* tetragonal As1 Br2 Pb4 Sb1 (I-4m2), +4.5% biaxial strain in the (001) plane, other dimensions held: r2SCAN meta-GGA ⟨d_NN⟩ 3.027 Å, shortest As–neighbor distance in the first coordination shell 2.827 Å, longest center-to-vertex distance in the As coordination polyhedron 3.320 Å
* triclinic S1 Se2 (P1), -3.6% biaxial strain in the (001) plane: HSE06+D3 CBM effective mass 0.43 m₀
* Ca2PtRhSi2 (P21/m), -1.5% biaxial strain in the (001) plane: DFT (PBEsol) V/N 18.9 Å³/atom
* trigonal ordered ZrSnS₂.₅Se₁.₅ (P3m1): HSE06+D3 unit-cell edge length a 3.704 Å, length of lattice vector c 24.63 Å, D_calc 4.636 g/cc, ⟨d_NN⟩ 2.592 Å, shortest Se–neighbor distance in the first coordination shell 2.665 Å, longest center-to-vertex distance in the Se coordination polyhedron 2.683 Å
* tetragonal In1 Mn1 Ni6 (P4/mmm): DFT (PBEsol) D(E) averaged from about 0.2 eV below to about 0.2 eV above E_F 1.014 states/eV per atom, spin polarisation of the electronic states near the Fermi level -22.28 %, maximum site-projected spin moment 3.061 Bohr magnetons, MAE (positive for easy axis) -0.023 meV per atom, volumetric magnetocrystalline anisotropy K_mc (positive for easy axis, negative for easy plane) -0.315 MJ/m³, μ_orb of the most magnetic element 0.016 Bohr magnetons
* orthorhombic ordered Ti₂IrSi₁.₅Ge₀.₅ (Immm): DFT-LDA D(E) averaged from about 0.4 eV below to about 0.4 eV above E_F 0.577 states/eV per atom
* orthorhombic F8 Tl1 V1 (Amm2), on the lattice of TlNbF8: HSE06 hybrid DFT ⟨d_NN⟩ 1.906 Å, average V-site bond length (6 nearest neighbors) 1.795 Å
* HfZrSbAs (P-3m1): AM05 D(E) averaged from about 0.4 eV below to about 0.4 eV above E_F 0.295 states/eV per atom
* monoclinic Mo2 Ni1 Si2 (C2/m), -1% uniaxial strain along [001]: OFR2 D(E) averaged from about 0.2 eV below to about 0.2 eV above E_F 0.496 states/eV per atom
* cubic Gd1 Sn1 (Pm-3m), on the lattice of LaSn: PBEsol+U (remark: doubtful) D(E) averaged from about 0.2 eV below to about 0.2 eV above E_F 1.228 states/eV per atom
* Zr2NiGa3 (R-3m): r2SCAN meta-GGA E_form -0.61 eV atom⁻¹
* Na3Mn2BiO6 (C2/m): DFT (PBEsol) magnetic moment 0.00 μB per atom
* BaCd2 (Imma): HSE06 hybrid DFT D(E) averaged from about 0.4 eV below to about 0.4 eV above E_F 0.690 states/eV per atom, VRH shear modulus G 4.74 GPa, Young's modulus (Voigt–Reuss–Hill average) 13.41 GPa, Poisson's ratio from the Hill-averaged bulk and shear moduli 0.416, longitudinal sound velocity v_l (polycrystalline) 2.322 km s⁻¹, v_t (polycrystal) 0.879 km s⁻¹
* hexagonal Cs1 Sb1 Sn1 (P6₃mc): optPBE-vdW Debye temperature (elastic) 149.1 K
* orthorhombic ordered In₀.₅Ga₀.₂₅Al₀.₂₅N (Amm2), -1% uniaxial strain along [100]: r2SCAN meta-GGA computed E_g (direct) 1.058 eV
* MgAgAs-type ErNiSb: HSE12s magnetic moment 1.00 μB per atom